Simulation summary

Cd-Rh-Al compound CdRh2Al [Fm-3m]
functional: r²SCAN
remark: without LO-TO splitting
highest zone-center phonon: 251 cm-1

TiMoSi2C4 [P3m1], at a pressure of 16 GPa
functional: PET-OMat-S (machine-learned potential)
volume: 11.0 Å³/atom

ReO3-type tungsten trioxide, (111) plane strained biaxially by +3.6%, remaining dimensions unchanged
functional: PBEsol+SOC
remark: without LO-TO splitting
highest zone-center phonon: 505 cm-1

indium gallium aluminum phosphide In3Ga3AlP7 [R3m]
functional: GGA-PBEsol
remark: without LO-TO splitting
highest zone-center phonon: 446 cm-1

Rb2Mg2AsSb [P4mm]
functional: HSE
theoretical smallest direct gap: 1.666 eV

Co-Al-Ga compound Co2AlGa2 [P-3m1]
functional: PBEsol+DMFT
theoretical band gap: 0.00 eV

yttrium aluminum fluoride YAlF6 [Fm-3m]
functional: PET-MAD-S 1.6 (machine-learned potential)
remark: without LO-TO splitting
highest zone-center phonon: 652 cm-1

Y-Cu-Al compound Y2CuAl [P4/mmm]
functional: HSE12s
theoretical band gap: 0.00 eV

indium tin sulfide In2SnS [I-42d]
functional: r²SCAN
remark: without LO-TO splitting
highest zone-center phonon: 224 cm-1

Ti-Rh-Pt-Pb compound Ti2RhPtPb2 [P-6m2], at the lattice parameters of Ti2RhPtAl2
functional: GGA-PBEsol
lowest optical phonon at the zone centre (negative if imaginary): 62.52 cm⁻¹

Al2CO [R-3m]
functional: B3LYP
theoretical band gap: 2.28 eV

Al3PSb2 [I-4m2], (110) plane strained biaxially by +1%, remaining dimensions unchanged
functional: vdW-DF-C09
energy relative to the unstrained cell: 2.253 meV/atom
mean in-plane stress, positive in tension: 1.329 GPa

lanthanum yttrium molybdenum nitride LaYMo2N6 [Pm], +1.2% uniaxial deformation along [001]
functional: MACE-MPA-0+D3(BJ) (machine-learned potential)
volume: 15.6 Å³/atom

molybdenum nickel silicide MoNiSi [Imma], at the lattice parameters of MoNiGa
functional: GGA-PBEsol
electron-phonon coupling constant λ: 0.583
electrons' mean free path at 300 K: 2.885 nm

MoSi2-type Au2Al [I4/mmm], +3% biaxial strain in the (110) plane
functional: EAM (force field)
lowest optical phonon at the zone centre (negative if imaginary): 77.71 cm⁻¹

ordered AlP0.5Sb0.5 [Pmc21], +1.2% uniaxial deformation along [001]
functional: HISS
theoretical band gap: 1.75 eV

Nb-W-Mo compound NbW2Mo9 [Immm]
functional: r²SCAN
volume: 15.9 Å³/atom

MgGdPtGe2 [I-4m2]
functional: GGA-PBEsol
lowest optical phonon at the zone centre (negative if imaginary): 77.53 cm⁻¹

Ta-Ni compound TaNi [P4/nmm], +0.75% (001) biaxial strain
functional: LDA
volume: 13.9 Å³/atom

M'-lutetium tantalate [P2/c], -2.4% (100) biaxial strain
functional: HSE06+BSE
remark: doubtful
binding energy of the lowest direct exciton: 0.941 eV
energy of the lowest bright exciton: 5.176 eV
refractive index at 589 nm with excitons: 2.217

rubidium lithium technetium oxide Rb2LiTcO4 [I-4]
functional: GGA-PBEsol
elastic constant C33: 49.58 GPa
elastic constant C44: 19.87 GPa
Poisson's ratio (Hill average): 0.281
longitudinal speed of sound in a polycrystal: 4.035 km/s
transverse speed of sound in a polycrystal: 2.227 km/s
elastic Debye temperature: 290.4 K

AgFe2IO6 [R3]
functional: vdW-DF2
magnetic moment: 0.00 μB/atom

vanadium rhodium antimonide VRhSb [F-43m], at a pressure of 2.5 GPa
functional: TM
volume: 17.9 Å³/atom

wurtzite InSb [P63mc], -4.5% biaxial strain in the (0001) plane, other dimensions held
functional: B3PW91
theoretical smallest direct gap: 0.849 eV
measured: unstrained InSb (sphalerite, F-43m): band gap = 0.18 eV (at Γ)